compound	space group	case	theory	remark	result
Rh	Fm-3m, No. 225	free-standing (111) nanofilm (thickness 1.76 nm), 8 layers of atoms, upper face decorated with ordered hydrogen adatoms (8 nm⁻²), J ∥ [1-21], T = 300 K	DFT (r2SCAN)	not checked against measurements; magnetic here, unlike the bulk, perhaps spuriously; functionals differ widely on its moments	ballistic conductance per width 38.5 G₀/nm; ballistic conductance per cross-sectional area 1.70 ×10¹⁵ S/m²; ratio to the bulk's ballistic conductance per area 0.736; ratio to the bulk's conductivity (at the same constant relaxation time) 0.558; share of the ballistic conductance in the majority spin channel 50 %
NiAl	Pm-3m, No. 221	free-standing (100) nanofilm (thickness 0.72 nm), 5 atomic layers thick, Al-terminated top and bottom, top side covered with 6.1 ordered O adatoms per nm², current in the [010] direction at 300 K	PBEsol on rescaled r2SCAN geometries	not checked against measurements	ballistic conductance per width 7.97 G₀/nm; ballistic conductance per cross-sectional area 0.862 ×10¹⁵ S/m²; ratio to the bulk's ballistic conductance per area 0.867; ratio to the bulk's conductivity (at the same constant relaxation time) 0.601
Ir	Fm-3m	free-standing 0.67 nm thick (111) film, 3 atomic layers, 300 K, current along [1-21]	RPBE on rescaled r2SCAN geometries	not checked against measurements	ballistic conductance per width (Fermi level shifted by -0.2 eV) 18.0 G₀/nm; ballistic conductance per width (Fermi level shifted by -0.1 eV) 17.7 G₀/nm; ballistic conductance per width (Fermi level shifted by +0.1 eV) 17.1 G₀/nm; ballistic conductance per width (Fermi level shifted by +0.2 eV) 16.9 G₀/nm
Au	Fm-3m, No. 225	free-standing (111) nanofilm (thickness 4.05 nm), 17 ML, T = 300 K, I ∥ [1-21]	PBEsol on rescaled r2SCAN geometries	not checked against measurements	ballistic conductance per width (Fermi level shifted by -0.2 eV) 42.7 G₀/nm; ballistic conductance per width (Fermi level shifted by -0.1 eV) 43.2 G₀/nm; ballistic conductance per width (Fermi level shifted by +0.1 eV) 44.0 G₀/nm; ballistic conductance per width (Fermi level shifted by +0.2 eV) 44.4 G₀/nm
Mo	Im-3m	free-standing 1.1 nm thick (100) film, 7 atomic layers, with 10.1 N atoms/nm² adsorbed in an ordered layer on the top face, 300 K, current along [011]	PBEsol on rescaled r2SCAN geometries	not checked against measurements	ballistic conductance per width 12.1 G₀/nm; ballistic conductance per cross-sectional area 0.854 ×10¹⁵ S/m²; ratio to the bulk's ballistic conductance per area 0.691; ratio to the bulk's conductivity (at the same constant relaxation time) 0.328; share of the ballistic conductance in the majority spin channel 53 %
IrAl	Pm-3m, No. 221	free-standing (110) nanofilm (thickness 0.85 nm), 4 ML, T = 300 K, I ∥ [001]	DFT (r2SCAN)	not checked against measurements	ballistic conductance per width 9.21 G₀/nm; ballistic conductance per cross-sectional area 0.843 ×10¹⁵ S/m²; ratio to the bulk's ballistic conductance per area 2.61; ratio to the bulk's conductivity (at the same constant relaxation time) 2.35
RuAl	Pm-3m, No. 221	free-standing (110) nanofilm (thickness 1.9 nm), 9 layers of atoms, upper face decorated with ordered oxygen adatoms (7.9 nm⁻²), J ∥ [1-10], T = 300 K	DFT (r2SCAN)	not checked against measurements; magnetic here, unlike the bulk, perhaps spuriously; functionals differ widely on its moments	ballistic conductance per width (Fermi level shifted by -0.2 eV) 21.3 G₀/nm; ballistic conductance per width (Fermi level shifted by -0.1 eV) 20.8 G₀/nm; ballistic conductance per width (Fermi level shifted by +0.1 eV) 18.1 G₀/nm; ballistic conductance per width (Fermi level shifted by +0.2 eV) 16.4 G₀/nm
MoSi2	I4/mmm, No. 139	free-standing (001) nanofilm (thickness 0.78 nm), 6 atomic planes, both sides ending in Si 1.29 Å above the adjacent Mo plane as cut, ordered N overlayer adsorbed on the upper side at 9.7 atoms nm⁻², current in the [010] direction at 300 K	PBEsol on rescaled r2SCAN geometries	not checked against measurements	ballistic conductance per width (Fermi level shifted by -0.2 eV) 2.72 G₀/nm; ballistic conductance per width (Fermi level shifted by -0.1 eV) 4.11 G₀/nm; ballistic conductance per width (Fermi level shifted by +0.1 eV) 6.38 G₀/nm; ballistic conductance per width (Fermi level shifted by +0.2 eV) 6.19 G₀/nm